First-principles data

rMS-RPBEl gives a sheet of TaWS₃Se in Cm, No. 8 (1 layer thick) (remark: doubtful) a work function of 5.71 eV. DFT-HSE06 predicts that Sn₂GeSi in P3̄m1, No. 164 has a density of states within about 0.4 eV of the Fermi level of 0.166 states/eV per atom. r2SCAN+D3(BJ)-ATM predicts that Sc₃Rh₄Zn in R3̄m, No. 166 (remark: doubtful: the k-mesh, or the interpolation on it, may be too coarse) has a density of states within about 0.4 eV of the Fermi level of 0.303 states/eV per atom. DFT (LDA) predicts that the MgPb₂S₂Se (101̄0) surface in P3̄m1, No. 164 (film thickness 14.0 Å) has an ionization energy of 4.93 eV. DFT-PBEsol predicts that Zn-site Au (Au_{Zn}) (site 2 of 2) in Zn₃V₂O₈ in Cmce, No. 64 (1 of 6 replaced) has a net spin moment of the cell of 1 μB and a largest spin moment on one atom of 0.442 μB. MS0 predicts that LiZrCu₃Au in R3m, No. 160 has a formation energy of -0.28 eV per atom. r2SCAN+D3(BJ) gives Hf substituting for Y in Y4SiSb2 in I-42d (1 in 16) (remark: doubtful: it includes the strain energy of another functional's geometry) a substitution energy of 1.38 eV. r2SCAN+D4 predicts that the SrHOI (112̄0) surface in P6₃mc, No. 186 (film thickness 4.2 Å) has an electron affinity of 1.66 eV. DFT-HSE06 gives the tetragonal double perovskite Sr₂ZnWO₆ (100) surface (film thickness 11.1 Å) a calculated band gap of 4.04 eV. TM predicts that a sheet of WMoS₃Se in P2/m, No. 10 (2 ML) has a hole mass (harmonic mean over directions) of 1.616 m_e. N12 predicts that a neutral Li interstitial in LiIrPb2O6 in R3 (30-atom cell, from the pure elements) (remark: doubtful: it includes the strain energy of another functional's geometry) has a formation energy of -2.00 eV. DFT (LDA) gives the Ba₂PdO₃ (001) surface in Immm, No. 71 (film thickness 19.8 Å) a density of states within about 0.2 eV of the Fermi level of 0.169 states/eV per atom. TASK predicts that YIn₆ in P4/nbm, No. 125 has a calculated band gap of 0.00 eV. SevenNet-0 (machine-learned potential) predicts that a neutral Hf-site vacancy (V_{Hf}) (15-fold site) in Hf₂RuSi₂ in C2/m, No. 12 (30-atom supercell, referenced to the pure elements) has a formation energy of 2.80 eV. DFT-r2SCAN gives Nb₃Se₄ in P6₃/m, No. 176 a lattice constant a of 10.12 Å and a lattice constant c of 3.477 Å. Experimentally, Nb3Se4 (P63/m) has a = 10.012, c = 3.471 Å (Nb3Te4 type). DFT-r2SCAN predicts that FeSi4P4 in P1 has a lattice constant a of 4.868 Å, a lattice constant b of 5.540 Å and a lattice constant c of 6.056 Å. r2SCANh predicts that Gd substituting for Ag in AgInTe2 in I-42d (1 in 8) (remark: doubtful: the k-mesh, or the interpolation on it, may be too coarse) has a calculated widest gap near the Fermi level of 0.726 eV. Experimentally, undoped AgInTe2 (I-42d) has a band gap of 1.0 eV (approximate). HISS gives NbW3Mo2 in Imma a density of states within about 0.4 eV of the Fermi level of 0.306 states/eV per atom. DFT-r2SCAN gives As-site Ni (Ni_{As}) in luzonite Cu₃AsS₄ (1 of 5 replaced) a lattice constant a of 5.237 Å, a lattice constant c of 10.44 Å, a mean distance from the doped site to its 4 nearest neighbours of 2.167 Å and a change in volume per atom of -1.258 %. rigid-ion Morse (force field) predicts that the Li₂SiO₃ (110) surface in Cmc2₁, No. 36 (film thickness 9.3 Å) has a surface energy of 0.99 J/m². DFT (LDA) predicts that the KMnSbI₆ (112̄0) surface in P312, No. 149 (film thickness 15.1 Å) has a magnetic moment of 0.56 μB per atom. DFT-r2SCAN predicts that the NbPd₃Zn₂ (110) surface in P4/mmm, No. 123 (film thickness 6.0 Å) has a surface energy of 1.78 J/m². DFT-PBEsol gives Mg-site Hf (Hf_{Mg}) in ilmenite-type MgSiO₃ (1 of 14 replaced) a net spin moment of the cell of 1.926 μB. r2SCAN+SOC predicts that the (10-10) surface of CaBi in P63/mmc (4.2 Å film) (remark: doubtful: it includes the strain energy of another functional's geometry) has a surface energy of 0.55 J/m².